Computed values

crystal & symmetry & case & experiment & functional & remark & result \\
\hline
orthorhombic HfPtGe$_2$ & Pmn2$_1$ & - & - & PBEsol & - & density of states within about 0.2 eV of the Fermi energy 0.387 states/eV per atom \\
monoclinic Ni$_2$Cu$_3$ & C2/m & (0 0 1) face, film thickness 12.0 Å & - & r2SCAN+rVV10 & doubtful & density of states within about 0.2 eV of the Fermi energy 0.846 states/eV per atom \\
Li3Ga2 & R-3m & (0001) surface, 13.8 Å film & - & revPBE & doubtful & density of states within about 0.2 eV of the Fermi energy 0.369 states/eV per atom \\
CuAuSn & - & slab model of the (001) surface, thickness: approx. 13 Å & - & PBE & - & density of states within about 0.2 eV of the Fermi energy 0.401 states/eV per atom \\
Pt2GeSi & Pmn21 & - & - & PBEsol & - & density of states within about 0.2 eV of the Fermi energy 0.233 states/eV per atom \\
MgRh & - & (110) film, about 11 Å thick, with Ni for the outermost Rh & - & PBEsol & doubtful & density of states within about 0.2 eV of the Fermi energy 0.578 states/eV per atom \\
trigonal TiSTe & P3m1 & isolated sheet, 3 ML & - & LDA & doubtful & density of states within about 0.2 eV of the Fermi energy 0.398 states/eV per atom \\
orthorhombic MnCoB$_4$ & Pmm2 & (1 1 0) face, film thickness 4.7 Å & - & LDA & - & density of states within about 0.2 eV of the Fermi energy 0.557 states/eV per atom \\
MnAlGe & - & (100) film, about 8 Å thick, with Hf for the outermost Mn & - & optB86b-vdW & - & density of states within about 0.2 eV of the Fermi energy 0.534 states/eV per atom; spin polarisation of the electronic states near the Fermi level -11.33 %; largest local spin magnetic moment μ$_{spin}$ 2.138 μB \\
HfNbC2 & R-3m & - & - & PBEsol & - & density of states within about 0.2 eV of the Fermi energy 0.309 states/eV per atom; average Fermi velocity 6.490 10⁵ m/s \\
rhombohedral Hf$_2$TiSe$_6$ & R$\bar{3}$ & isolated sheet, 2 ML & - & optB86b-vdW & doubtful & density of states within about 0.2 eV of the Fermi energy 0.109 states/eV per atom \\
trigonal AuNiPdSn & P3m1 & - & - & PBEsol & - & density of states within about 0.2 eV of the Fermi energy 0.492 states/eV per atom; average Fermi velocity 4.687 10⁵ m/s \\
HfTaS2Te2 & P2/m & freestanding sheet, 1 layer & - & PBE+D3(BJ) & - & density of states within about 0.2 eV of the Fermi energy 0.534 states/eV per atom \\
cubic ScAg$_2$Al & Fm$\bar{3}$m & (1 1 0) face, film thickness 4.6 Å & - & PBEsol & - & density of states within about 0.2 eV of the Fermi energy 0.606 states/eV per atom \\
orthorhombic manganese monoarsenide & Pnma & - & MnAs (NiAs type, P63/mmc): ordered moment = 3.4 μB (for Mn) & r²SCAN & - & density of states within about 0.2 eV of the Fermi energy 0.529 states/eV per atom; spin polarisation of the electronic states near the Fermi level -9.16 %; largest local spin magnetic moment μ$_{spin}$ 2.441 μB \\
rhombohedral HgCd & R$\bar{3}$m & (11$\bar{2}$0) face, film thickness 14.2 Å & - & PBE & - & density of states within about 0.2 eV of the Fermi energy 0.379 states/eV per atom \\
rhombohedral FePtSi$_4$ & R$\bar{3}$m & - & - & PBE & - & density of states within about 0.2 eV of the Fermi energy 0.439 states/eV per atom \\
rhombohedral CoNiSi$_4$ & R$\bar{3}$m & (11$\bar{2}$0) face, film thickness 3.8 Å & - & rev-vdW-DF2 & - & density of states within about 0.2 eV of the Fermi energy 0.503 states/eV per atom \\
orthorhombic BaCoMnGe$_2$ & Fdd2 & (0 1 0) face, film thickness 5.3 Å & - & PW91 & doubtful & density of states within about 0.2 eV of the Fermi energy 0.517 states/eV per atom; spin polarisation of the electronic states near the Fermi level 23.76 % \\
trigonal TaMoN$_2$ & P$\bar{3}$m1 & - & - & optB86b-vdW & - & density of states within about 0.2 eV of the Fermi energy 0.389 states/eV per atom \\
TiGeSi & Imm2 & (010) surface, 8.7 Å film & - & r²SCAN & - & density of states within about 0.2 eV of the Fermi energy 0.391 states/eV per atom \\
nickel & - & (0 0 1) face, film thickness 12.1 Å & - & PBE & - & density of states within about 0.2 eV of the Fermi energy 1.633 states/eV per atom; spin polarisation of the electronic states near the Fermi level -78.99 %; largest local spin magnetic moment μ$_{spin}$ 0.713 μB \\
ordered PtS$_{0.5}$Se$_{0.5}$Te & P3m1, #156 & atomically thin sheet, 1-layer slab & - & PBE+D3(BJ) & - & density of states within about 0.2 eV of the Fermi energy 0.255 states/eV per atom \\
orthorhombic HfZr$_2$CN$_2$ & Immm & (0 0 1) face, film thickness 14.7 Å & - & r2SCAN+rVV10 & - & density of states within about 0.2 eV of the Fermi energy 0.336 states/eV per atom \\
cubic zirconium(III) nitride & - & (1 1 0) face, film thickness 9.7 Å & - & PBE & - & density of states within about 0.2 eV of the Fermi energy 0.374 states/eV per atom \\
In2Te3 & R-3m & sheet, 1 layer & - & r2SCAN+rVV10 & - & density of states within about 0.2 eV of the Fermi energy 0.304 states/eV per atom \\
rhombohedral Pb$_3$Si$_5$ & R3m & (11$\bar{2}$0) face, film thickness 8.6 Å & - & PBE & doubtful & density of states within about 0.2 eV of the Fermi energy 0.203 states/eV per atom \\
Heusler LiNi$_2$Sn & - & - & - & r²SCAN & - & density of states within about 0.2 eV of the Fermi energy 0.597 states/eV per atom; average Fermi velocity 5.468 10⁵ m/s \\
orthorhombic YNiSi$_3$ & Cmmm & - & - & PBE & - & density of states within about 0.2 eV of the Fermi energy 0.270 states/eV per atom \\
monoclinic HfTi$_2$ & C2/m & (1 0 0) face, film thickness 9.7 Å & - & PBEsol & - & density of states within about 0.2 eV of the Fermi energy 1.444 states/eV per atom \\
monoclinic NbW$_2$S$_6$ & Cm & isolated sheet, 2 ML & - & PBE & - & density of states within about 0.2 eV of the Fermi energy 0.390 states/eV per atom \\
tetragonal IrPt$_4$ & I4/m & (0 0 1) face, film thickness 5.9 Å & - & PW91 & - & density of states within about 0.2 eV of the Fermi energy 1.845 states/eV per atom \\